Computed values

ScTiN [P-6m2] by TPSS -> calculated band gap 0.0 eV
BaCaTe2 [P4/mmm], on the lattice of SrCaTe2 by HSE06 hybrid DFT -> calculated band gap 2.1 eV